compound & space group & system & method & result & measured \\
\hline
rock-salt lead sulfide (001) surface & - & film thickness 11.8 Å & DFT-PBEsol & conduction band minimum below the vacuum level 3.30 eV & PbS (Fm-3m): electron affinity = 4.6 eV (300 K) \\
monoclinic PdTa$_2$Se$_6$ & C2/m, no. 12 & two-dimensional crystal, 1 ML & optB88-vdW & work function φ 5.15 eV & - \\
Ge3Sn & P21/m & (010) surface, 4.1 Å film, hydrogen-capped & DFT-PBEsol & conduction band minimum below the vacuum level 2.93 eV & - \\
monoclinic TaNa$_2$SbO$_6$ & P2$_1$/c, no. 14 & - & DFT-PBE & mass density 6.175 g/cc; average nearest-neighbor distance 2.075 Å; a-axis lattice constant 5.499 Å; b 5.558 Å; c lattice constant 9.563 Å; lattice parameter β (conventional cell) 125.1 deg & - \\